DFT results

r2SCAN+rVV10 run on bare Co(0001), reaction NMe2* + H* → HNMe2 (ligand's removal by adsorbed hydrogen; following HNMe2 → NMe2* + H*), 0.84 nm² cell finished: Bader net atomic charge on the reacting N atom, transition state = -1.03 e, Bader net atomic charge on the reacting H atom, transition state = 0.04 e
RPBE//rev-vdW-DF2 run on the reaction Ru(EtCp)(dmpd)* → Ru(cyclo[C(CH2CH3)CCHCHCH])(dmpd)* + H* on Ru(10-15) precovered with 5.9 NH per nm², 1.69 nm² cell, dmpd: 2,4-dimethylpentadienyl (remark: the layer rearranges into a higher form than its reference, and a lower one may exist; the search may have missed a lower arrangement of the layer; the reactant is unbound in this method, so this means little) finished: energy barrier for the surface reaction from the adsorbed initial state = 1.80 eV
HSE06 run on substitutional P on the Si site with added H near the SiO₂/4H-SiC{0001} interface, 5.8 Å into the 4H-SiC from interface 1, the Si face, (0001), of 4H-SiC against SiO2 (remark: one site in one model; the passivant doesn't stay bonded at the defect; not checked against measurements) finished: E_bind(H) w.r.t. H_i 7.0 Å into 4H-SiC, positive if bound, EF at VBM(4H-SiC) = -0.40 eV, Eb (positive = bound) vs. H_i at 7.0 Å depth in 4H-SiC, EF = (EV + EC)/2 of 4H-SiC = -0.02 eV, binding energy (bound if positive) versus interstitial H at a depth of 7.0 Å in 4H-SiC, Fermi energy at the CBM of 4H-SiC = 0.44 eV
rev-vdW-DF2 run on TiCpCl3 adsorbed on Si-terminated C54-TiSi2(111) precovered with 5.1 I per nm², 1.36 nm² cell (remark: this method missed its lab check on clean surfaces) finished: Ead (negative = bound) = -0.58 eV, E_ads − E_ads(clean surface), positive if weaker = 0.01 eV
HSE06 on r2SCAN geometries run on GaSb (gallium antimonide) (F-43m), interstitial Be at the Sb core of the 90° Shockley partial, Burgers vector 1/6⟨112⟩, line along ⟨110⟩, glide plane (111), core structure: glide set, with the double-period reconstruction, one defect per 17.3 Å of line (remark: not checked against measurements; an electronic state is unsure) finished: most stable charge state at the dislocation core with the Fermi level at mid-gap = -2 e, equilibrium charge state q in the bulk for EF = E_VBM + Eg/2 = 0.00 e
LDA run on Hf₀.₅Zr₀.₅O₂:(Al,P) in the polar Pca2₁ phase, on 6.25% and 6.25% of cation sites respectively, stress-free, one quasi-random Hf14Zr14Al2P2O64 cell finished: average low-frequency dielectric constant at constant strain = 23.2, static dielectric constant for E ∥ a (long axis), clamped cell = 19.6, strain-clamped static dielectric constant εbb = 24.1, static relative permittivity εr along the polar c-axis at constant strain = 25.9
HSE06 (relaxed in HSE06) run on substitutional F at the O site in a-InGaZnO with In:Ga:Zn = 2:1:1, at an O site originally bonded to Ga at 1.83 Å, Ga at 1.88 Å, In at 2.12 Å (remark: a learned potential made the glass; not checked against measurements; one site in one model) finished: Fermi level, counted upwards from the conduction band minimum, at which the ion takes two electrons and parts into a neutral O vacancy and a distant ion (charge +1) = 0.59 eV
r2SCAN run on non-crystalline In–Ga–Zn oxide with [In]:[Ga]:[Zn] = 3:2:1, O atom (bonded to 2 In and 2 Ga at 1.93 to 2.46 Å), defect-free, quenched sample 8 (remark: such values missed their lab check; a learned potential made the glass) finished: nuclear quadrupole coupling constant C_Q of ¹⁷O = 2.76 MHz, quadrupolar asymmetry = 0.30
TASK on r2SCAN geometries run on Y-substituted cubic SrTiO₃ (Pm-3m) ([Y] = 6.2×10²⁰ cm⁻³, 3.7% of Sr sites), periodic array of neutral dopants, at the undoped r2SCAN lattice, no spin-orbit coupling (remark: the same calculation in HSE06 missed its lab check; forms that distort the whole host were lower) finished: optical effective mass of the undoped host in the rigid-band approximation at the same electron concentration = 0.748 m_e, unscreened plasma energy Ep for an equal density of conduction electrons in the frozen band structure of the undoped crystal = 1.07 eV
r2SCAN run on molecule of O₂ occupying an interstice in an amorphous oxide of In and Zn in the atomic ratio 1:2, mean over sites beside voids, Fermi level at the conduction band minimum, against O2 gas (remark: a learned potential made the glass; not checked against measurements, and a related check on crystals missed; without dispersion) finished: formation energy of the defect in the 0 charge state = 0.93 eV
PBEsol on HSE06 geometries run on monoclinic HfO2 (P21/c), Zr on Hf's site next to interstitial H, charge 0, spin 1/2, about C1 symmetry, nucleus: Hf with 7 O at 2.05 to 2.25 Å, 3.53 Å from the atom with the most spin (remark: hardly checked against measurements for such a metal; this charge is never the stable one; the isotropic part lacks core polarization) finished: Hf-177 isotropic HFCC = 10.8 MHz, ¹⁷⁷Hf anisotropic hyperfine parameter b (A∥ = a + 2b) = -0.38 MHz
RPBE//rev-vdW-DF2 run on Al(iPr-amd)I2 adsorbed on Al/Cu-terminated θ-CuAl2(101), iPr-amd: N,N'-diisopropylacetamidinate (remark: the same calculation in rev-vdW-DF2 missed its lab check; some starts fell apart, so it may be short-lived) finished: Ead (negative = bound) = 0.69 eV, energy of formation from Al(s), CH₄(g), NH₃(g), HI(g) and H₂(g) = 5.89 eV
r2SCAN+rVV10 run on m-ZrO₂ (111) slab in vacuum (P21/c, 6 cation layers), bare, doped with 2 Al for Zr and 1 O vacancy per 49 Å² cell, dopants in the middle layers (remark: not checked against measurements) finished: average ECN of Al = 4.9, average Al bond length = 1.879 Å, average Bader charge of Al = 2.50 e, minimum distance between aluminum atoms = 2.88 Å, distance from the O vacancy to the nearest Al atom = 2.31 Å, average change in host bond vectors far from the dopant sites = 0.05 Å
HSE06 run on stibnite Sb₂S₃ (Pnma), Li_Sb, on the 4c site with 6 S neighbours at a mean 2.84 Å finished: shortest Li–S bond length, q = 0 = 2.45 Å, magnitude of the Li displacement from its lattice site for defect charge 0 = 0.38 Å, shortest Li–S bond length, q = -2 = 2.45 Å, magnitude of the Li displacement from its lattice site for defect charge -2 = 0.55 Å
r2SCAN-D4//rev-vdW-DF2 run on solid Ti(C6H10NO2)2(OtBu)2 (C6H10NO2 has SMILES CC([O-])=CC(=O)N(C)C), molecular crystal, space group C2/c, 2 formula units per primitive cell (remark: the same calculation in rev-vdW-DF2 missed its lab check on differences between like compounds) finished: enthalpy of sublimation at 298 K = 135.5 kJ mol⁻¹
ωB97M-V/SMD//B3LYP-D4 run on F⁻-mediated splitting of MoO₂(OH)-OMoO₂OH (MoO₃ model cluster) at its Mo–O bond under aqueous conditions, 4 further explicit waters, etchant at 1 mol/L, a path on which the metal first binds the new group (remark: this method missed its lab check; includes the metal's uptake of water; the metal may hold too few waters; forms with a further bridge, which can be much lower, were left out) finished: free energy of the pre-reaction complex with respect to the isolated reactants at 25 °C = -29.4 kJ mol⁻¹, relative Gibbs energy of TS1 (Mo-F bond forming and H transfer, 25 °C, separated reactants taken as zero) = -16.0 kJ mol⁻¹, relative Gibbs energy ΔG of the intermediate (bond uncleaved, incoming non-water group bound to the metal, 25 °C, separated reactants as zero) = -52.5 kJ mol⁻¹, Gibbs free energy of TS2 (Mo–O bond cleavage with H transfer) relative to the separated reactants at 25 °C = -11.2 kJ mol⁻¹, free energy of the product complex with respect to the isolated reactants at 25 °C = -34.8 kJ mol⁻¹
r2SCAN run on wurtzite GaN, Mn_Ga, charge +2, 2 unpaired electrons finished: Mn self-force constant along the softest principal axis = 26.3 eV/Å², on-site force constant of Mn along the intermediate principal axis = 27.8 eV/Å², on-site IFC of Mn (stiffest axis) = 27.8 eV/Å²
PBEsol run on hydroxylated α-cristobalite SiO₂(101) (single silanols, 4.9 OH/nm²), band of the C-C stretch of CH bonded to two C and Ru (mixed with the bend of CH bonded to two C and Ru; the lower in wavenumber of 2 such; 2 modes per cell) at the reacting site before the step O-Ru(EtCp)* + N2H4 → O-Ru(NHNH2)* + EtCpH (earlier: Ru(EtCp)(dmpd) binds at O-H and loses dmpd as Hdmpd; dmpd = 2,4-dimethylpentadienyl), 1.6 nm² cell (remark: not checked against measurements; another conformer than in r2SCAN+rVV10; rough, from few k-points) finished: integrated IR absorption intensity per cell, summed over both in-plane polarisations = 3.2 km/mol
PBEsol on HSE06 geometries run on cation-terminated In₀.₅Ga₀.₅As(001)/Al₂O₃ heterostructure, O vacancy (charge +2; 1.7 Å into the amorphous Al2O3 from the interface; nearest its centre are O at 1.7 Å, Al at 1.8 Å and Al at 2.0 Å) in a stack (remark: atoms' shifts narrowly missed their lab check; one small model of the interface; the alloy is an ordered stand-in) finished: initial-state O 1s core-electron binding energy shift (ΔCEBE) induced by the defect on one atom lying 3.4 Å from its centre, the lower in value of 2 classes at that radius = 0.47 eV, initial-state O 1s BE shift due to the defect for the atom with the higher of 2 distinct values 3.4 Å from its center = 0.64 eV, initial-state Al 2p XPS shift produced by the defect at a single atomic site 3.6 Å from its center = 0.72 eV, initial-state O 1s XPS shift produced by the defect at a single atomic site 3.6 Å from its center = 1.26 eV, initial-state O 1s XPS shift produced by the defect at a single atomic site 3.7 Å from its center = 1.09 eV
LDA on r2SCAN+rVV10 geometries run on a shorted capacitor of wurtzite Al0.86Sc0.14N (0001) between N-ended VN(111) electrodes, 8 cation planes thick, ordered alloy with zigzag chains of the rarer cation, rock-salt VN strained to fit the film, abrupt single-domain model (remark: not checked against measurements; an electrode reconstructed) finished: electric field across the film thickness (negative when opposing the polarisation) = 0.8 MV/cm
r2SCAN+rVV10 run on ZrO₂ (polar orthorhombic Pca2₁) doped with Mg on 6.25% of the cation sublattice and charge-balanced by vacancies on 3.12% of O sites, (111) film at 0% biaxial strain, one quasi-random Zr30Mg2O62 cell, uniform polarization reversal with the polar and spacer layers swapping roles (remark: this method missed its lab check; real films switch at far lower fields) finished: Ec,int from the path's maximum slope, forward direction = 6.4 MV/cm, Ec (intrinsic, max. path slope, backward) = 2.3 MV/cm
r2SCAN+rVV10//rev-vdW-DF2 run on dissociation of adsorbed CH₃NC(CH₃)NCH₂ into adsorbed CH₃NC(CH₃)N and CH₂ on Ni/Si-terminated NiSi(010) (lattice parameters b < a < c) (remark: not checked against measurements) finished: ΔE of reaction with adsorbates at infinite separation = -0.21 eV
HSE06 (partly with r2SCAN force constants) + T-matrix and Boltzmann transport run on monoclinic Ga₂O₃, Mn_Ga, octahedral Ga site, charge +1, 3 unpaired electrons, no free-carrier scattering, 1e20 defects/cm³, averaged over directions (remark: the same calculation in r2SCAN missed its lab check on dopants that give free carriers; the defect's scattering is probably a little low; leaves out scattering by the defect's spin or reorientation) finished: κL at 200 K = 25.4 W/(m K), κL at 400 K = 11.3 W/(m K), κL at 600 K = 7.37 W/(m K)
PBEsol on rescaled r2SCAN geometries run on IrSi (Pnma), free-standing 0.86 nm diameter [001] nanowire, 26 atoms per repeat, as Ir13Si13 finished: electronic density of states at the Fermi energy, N(EF) = 0.477 states/(eV atom)